crystal & symmetry & system & theory & result \\
\hline
HfZrSeS5 & Pm & - & DFT-r2SCAN & cell volume per atom 22.1 A^3/atom \\
Pd3Sr4Ge & Pmm2, #25 & - & DFT-r2SCAN & shear modulus 15 GPa; elastic modulus 39 GPa \\
Ni3Sb & Pmmn, #59 & - & DFT-r2SCAN & shear modulus 58 GPa; elastic modulus 158 GPa \\
Al8Mn4Y & I4/mmm, #139 & (111) slab & DFT-r2SCAN & γ_surf 1.56 J/m² \\